{"formula": "clean Mo(110)", "case": "reaction HfI4 → HfI3* + I*, 1.12 nm² cell, gas at 10 Pa", "xc": "transition-state theory on rev-vdW-DF2//r2SCAN+rVV10", "remark": "this method missed its lab check on sticking probabilities; no saddle was found; the path is probably at a poor site", "base-10 logarithm of the per-site forward rate in s⁻¹ at 250 °C, assuming no reverse reaction": 3.9}
{"formula": "clean W(110)", "case": "reaction Mo(CO)6 → Mo(CO)5* + CO* at a full inhibitor layer of CF3COOH (bound by CF3COOH → C2OF3* + O* + ½ H2; 3.4 per nm²), 1.48 nm² cell, gas at 10 Pa", "xc": "transition-state theory on optB88-vdW//r2SCAN+rVV10", "remark": "not checked against measurements; a higher saddle may lie on the way; the inhibitors move aside, over an unknown barrier; with estimated vibrations", "base-10 logarithm of the per-site forward rate in s⁻¹ at 250 °C, assuming no reverse reaction": -1.7}
{"formula": "amorphous SiO₂ surface with an OH density of 4.1 nm⁻²", "case": "reaction O-H* + Mo(C6H6)2 → O-Mo(C6H6)(C6H6·H)* at a full inhibitor layer of (dimethylamino)trimethylsilane (bound by SiMe3(NMe2) + H* → SiC3H9* + C2H7N; 2.8 per nm²), less one molecule per cell,, 1.45 nm² cell, gas at 10 Pa", "xc": "transition-state theory on ωB97M-V//r2SCAN+rVV10", "remark": "not checked against measurements; a structure isn't fully relaxed; one patch of a glass that a learned potential made; the slab has a lower form; with estimated vibrations", "base-10 logarithm of the per-site forward rate in s⁻¹ at 250 °C, assuming no reverse reaction": -17.5}
{"formula": "amorphous Al₂O₃ surface with an OH density of 7.2 nm⁻²", "case": "reaction PCl3 → PCl2(HO)* + Cl* (in which its P-Cl bond parts, with what it took from the surface in brackets), 1.11 nm² cell, gas at 10 Pa", "xc": "transition-state theory on ωB97M-V//r2SCAN+rVV10", "remark": "r2SCAN+rVV10 missed its lab check on sticking probabilities; includes a surface proton's move; no saddle was found; one patch of a glass that a learned potential made; the slab has a lower form", "base-10 logarithm of the per-site forward rate in s⁻¹ at 250 °C, assuming no reverse reaction": 4.3}
{"formula": "bare (100) face of TiN", "case": "reaction BuPO3H2 → O2P(OH)Bu* + H* (by O-H scission, with the H going to the surface's N; BuPO3H2 = butylphosphonic acid), 1.16 nm² cell, gas at 10 Pa", "xc": "transition-state theory on optB88-vdW//r2SCAN+rVV10", "remark": "r2SCAN+rVV10 missed its lab check on sticking probabilities; no saddle was found; the adsorbed molecule has all but reacted", "base-10 logarithm of the per-site forward rate in s⁻¹ at 250 °C, assuming no reverse reaction": 4.3}